With DFT (r2SCAN), we obtain for Hf$_{5}$Ga$_{3}$B [P6$_{3}$/mcm, No. 193] an imaginary part of the interband dielectric function at 3 eV of 11 and an imaginary part of the interband dielectric function at 5 eV of 9.8.
Calculations on MgNiSn$_{3}$ [Cmmm, No. 65] with DFT (r2SCAN) yield an imaginary part of the interband dielectric function at 3 eV of 17 and an imaginary part of the interband dielectric function at 5 eV of 5.5.
With DFT (r2SCAN), we obtain for W$_{8}$Cr [I4/mmm, No. 139] an imaginary part of the interband dielectric function at 0.5 eV of 44, an imaginary part of the interband dielectric function at 0.75 eV of 34, an imaginary part of the interband dielectric function at 1 eV of 23, an imaginary part of the interband dielectric function at 1.25 eV of 21, an imaginary part of the interband dielectric function at 1.5 eV of 24 and an imaginary part of the interband dielectric function at 2 eV of 26.
With DFT (r2SCAN), we obtain for MgRhZn$_{4}$ [F-43m, No. 216] an imaginary part of the interband dielectric function at 0.5 eV of 25, an imaginary part of the interband dielectric function at 0.75 eV of 44, an imaginary part of the interband dielectric function at 1 eV of 20, an imaginary part of the interband dielectric function at 1.25 eV of 12, an imaginary part of the interband dielectric function at 1.5 eV of 13 and an imaginary part of the interband dielectric function at 2 eV of 13.
With DFT (r2SCAN), we obtain for Ca$_{2}$Pt$_{7}$Si$_{12}$ [P-3, No. 147] an imaginary part of the interband dielectric function at 0.5 eV of 53, an imaginary part of the interband dielectric function at 0.75 eV of 41, an imaginary part of the interband dielectric function at 1 eV of 31, an imaginary part of the interband dielectric function at 1.25 eV of 26, an imaginary part of the interband dielectric function at 1.5 eV of 21 and an imaginary part of the interband dielectric function at 2 eV of 20.
Calculations on MnPt$_{5}$Sb [P4/mmm, No. 123] with DFT (r2SCAN) yield an imaginary part of the interband dielectric function at 3 eV of 14 and an imaginary part of the interband dielectric function at 5 eV of 6.1.
With DFT (r2SCAN), we obtain for TiV$_{3}$ [Fm-3m, No. 225] an imaginary part of the interband dielectric function at 3 eV of 21 and an imaginary part of the interband dielectric function at 5 eV of 7.6.
With DFT (r2SCAN), we obtain for rocksalt lutetium monosulfide [Fm-3m, No. 225] an imaginary part of the interband dielectric function at 0.5 eV of 5.8, an imaginary part of the interband dielectric function at 0.75 eV of 2.5, an imaginary part of the interband dielectric function at 1 eV of 1.9, an imaginary part of the interband dielectric function at 1.25 eV of 1.8, an imaginary part of the interband dielectric function at 1.5 eV of 1.7 and an imaginary part of the interband dielectric function at 2 eV of 1.4.
Calculations on In$_{8}$Bi [I4/mmm, No. 139] with DFT (r2SCAN) yield an imaginary part of the interband dielectric function at 3 eV of 5.3 and an imaginary part of the interband dielectric function at 5 eV of 1.4.
Calculations on LaYGe$_{2}$ [Amm2, No. 38] with DFT (r2SCAN) yield an imaginary part of the interband dielectric function at 0.5 eV of 25, an imaginary part of the interband dielectric function at 0.75 eV of 24, an imaginary part of the interband dielectric function at 1 eV of 22, an imaginary part of the interband dielectric function at 1.25 eV of 17, an imaginary part of the interband dielectric function at 1.5 eV of 14 and an imaginary part of the interband dielectric function at 2 eV of 15.
With DFT (r2SCAN), we obtain for YSe2 [P4/nmm] an imaginary part of the interband dielectric function at 3 eV of 2.2 and an imaginary part of the interband dielectric function at 5 eV of 13.
Calculations on Hf2CoB2 [Cmmm] with DFT (r2SCAN) yield an imaginary part of the interband dielectric function at 0.5 eV of 34, an imaginary part of the interband dielectric function at 0.75 eV of 29, an imaginary part of the interband dielectric function at 1 eV of 18, an imaginary part of the interband dielectric function at 1.25 eV of 15, an imaginary part of the interband dielectric function at 1.5 eV of 14 and an imaginary part of the interband dielectric function at 2 eV of 13.
Calculations on Rh3Ga [Imm2] with DFT (r2SCAN) yield an imaginary part of the interband dielectric function at 0.5 eV of 112, an imaginary part of the interband dielectric function at 0.75 eV of 79, an imaginary part of the interband dielectric function at 1 eV of 62, an imaginary part of the interband dielectric function at 1.25 eV of 53, an imaginary part of the interband dielectric function at 1.5 eV of 42 and an imaginary part of the interband dielectric function at 2 eV of 29.
With DFT (r2SCAN), we obtain for Hf$_{2}$Rh$_{2}$Al [Immm, No. 71] an imaginary part of the interband dielectric function at 0.5 eV of 57, an imaginary part of the interband dielectric function at 0.75 eV of 45, an imaginary part of the interband dielectric function at 1 eV of 30, an imaginary part of the interband dielectric function at 1.25 eV of 21, an imaginary part of the interband dielectric function at 1.5 eV of 19 and an imaginary part of the interband dielectric function at 2 eV of 15.
With DFT (r2SCAN), we obtain for Sc$_{8}$CP$_{3}$Te$_{3}$ [R-3m, No. 166] an imaginary part of the interband dielectric function at 3 eV of 8.5 and an imaginary part of the interband dielectric function at 5 eV of 8.1.
With DFT (r2SCAN), we obtain for Mo$_{3}$Ni$_{2}$Pt$_{4}$ [C2/m, No. 12] an imaginary part of the interband dielectric function at 0.5 eV of 106, an imaginary part of the interband dielectric function at 0.75 eV of 73, an imaginary part of the interband dielectric function at 1 eV of 60, an imaginary part of the interband dielectric function at 1.25 eV of 45, an imaginary part of the interband dielectric function at 1.5 eV of 45 and an imaginary part of the interband dielectric function at 2 eV of 42.
Calculations on Co3Ir [I4/mmm] with DFT (r2SCAN) yield an imaginary part of the interband dielectric function at 3 eV of 20 and an imaginary part of the interband dielectric function at 5 eV of 6.2.
With DFT (r2SCAN), we obtain for Rh$_{3}$PdSb$_{2}$ [Pmc2$_{1}$, No. 26] an imaginary part of the interband dielectric function at 0.5 eV of 42, an imaginary part of the interband dielectric function at 0.75 eV of 42, an imaginary part of the interband dielectric function at 1 eV of 39, an imaginary part of the interband dielectric function at 1.25 eV of 34, an imaginary part of the interband dielectric function at 1.5 eV of 26 and an imaginary part of the interband dielectric function at 2 eV of 20.
Calculations on CaMg$_{3}$Au [P2$_{1}$/m, No. 11] with DFT (r2SCAN) yield an imaginary part of the interband dielectric function at 3 eV of 5.4 and an imaginary part of the interband dielectric function at 5 eV of 2.1.
Calculations on SrPdPtP [Imm2] with DFT (r2SCAN) yield an imaginary part of the interband dielectric function at 0.5 eV of 13, an imaginary part of the interband dielectric function at 0.75 eV of 12, an imaginary part of the interband dielectric function at 1 eV of 12, an imaginary part of the interband dielectric function at 1.25 eV of 13, an imaginary part of the interband dielectric function at 1.5 eV of 14 and an imaginary part of the interband dielectric function at 2 eV of 11.
Calculations on La2Ni2Ge3 [Cmcm] with DFT (r2SCAN) yield an imaginary part of the interband dielectric function at 3 eV of 14 and an imaginary part of the interband dielectric function at 5 eV of 11.
With DFT (r2SCAN), we obtain for La$_{3}$Cu$_{3}$Ga$_{2}$ [Cmcm, No. 63] an imaginary part of the interband dielectric function at 0.5 eV of 70, an imaginary part of the interband dielectric function at 0.75 eV of 58, an imaginary part of the interband dielectric function at 1 eV of 43, an imaginary part of the interband dielectric function at 1.25 eV of 33, an imaginary part of the interband dielectric function at 1.5 eV of 28 and an imaginary part of the interband dielectric function at 2 eV of 18.
Calculations on BaCu$_{2}$Al$_{2}$ [I4/mmm, No. 139] with DFT (r2SCAN) yield an imaginary part of the interband dielectric function at 0.5 eV of 19, an imaginary part of the interband dielectric function at 0.75 eV of 23, an imaginary part of the interband dielectric function at 1 eV of 36, an imaginary part of the interband dielectric function at 1.25 eV of 23, an imaginary part of the interband dielectric function at 1.5 eV of 20 and an imaginary part of the interband dielectric function at 2 eV of 19.
Calculations on LaPtZn [Pnma, No. 62] with DFT (r2SCAN) yield an imaginary part of the interband dielectric function at 3 eV of 11 and an imaginary part of the interband dielectric function at 5 eV of 7.5.
Calculations on La3SiSb [Cmmm] with r²SCAN+rVV10 yield an imaginary part of the interband dielectric function at 0.5 eV of 43, an imaginary part of the interband dielectric function at 0.75 eV of 24, an imaginary part of the interband dielectric function at 1 eV of 20, an imaginary part of the interband dielectric function at 1.25 eV of 17, an imaginary part of the interband dielectric function at 1.5 eV of 16 and an imaginary part of the interband dielectric function at 2 eV of 18.
Calculations on Cu2ScSe3 [C2/m] with DFT (r2SCAN) yield an imaginary part of the interband dielectric function at 0.5 eV of 27, an imaginary part of the interband dielectric function at 0.75 eV of 11, an imaginary part of the interband dielectric function at 1 eV of 3.9, an imaginary part of the interband dielectric function at 1.25 eV of 2.4, an imaginary part of the interband dielectric function at 1.5 eV of 2.3 and an imaginary part of the interband dielectric function at 2 eV of 3.4.
Calculations on HfTiB3 [Cmcm] with DFT (r2SCAN) yield an imaginary part of the interband dielectric function at 3 eV of 16 and an imaginary part of the interband dielectric function at 5 eV of 9.0.
With DFT (r2SCAN), we obtain for ScZr$_{2}$Mn [I4/mmm, No. 139] an imaginary part of the interband dielectric function at 3 eV of 11 and an imaginary part of the interband dielectric function at 5 eV of 6.2.
Calculations on BaAu2BiP [P21/m] with r²SCAN+rVV10 yield an imaginary part of the interband dielectric function at 3 eV of 12 and an imaginary part of the interband dielectric function at 5 eV of 6.9.
With DFT (r2SCAN), we obtain for Pd$_{6}$Cu$_{2}$Zn [Fmmm, No. 69] an imaginary part of the interband dielectric function at 3 eV of 9.6 and an imaginary part of the interband dielectric function at 5 eV of 6.0.
With DFT (r2SCAN), we obtain for La$_{2}$IrPdAg [P4/nmm, No. 129] an imaginary part of the interband dielectric function at 0.5 eV of 43, an imaginary part of the interband dielectric function at 0.75 eV of 38, an imaginary part of the interband dielectric function at 1 eV of 28, an imaginary part of the interband dielectric function at 1.25 eV of 20, an imaginary part of the interband dielectric function at 1.5 eV of 22 and an imaginary part of the interband dielectric function at 2 eV of 20.
With r²SCAN+rVV10, we obtain for Ag$_{2}$CuGeTe$_{4}$ [I-4, No. 82] an imaginary part of the interband dielectric function at 0.5 eV of 14, an imaginary part of the interband dielectric function at 0.75 eV of 12, an imaginary part of the interband dielectric function at 1 eV of 5.4, an imaginary part of the interband dielectric function at 1.25 eV of 6.5, an imaginary part of the interband dielectric function at 1.5 eV of 6.8 and an imaginary part of the interband dielectric function at 2 eV of 5.1.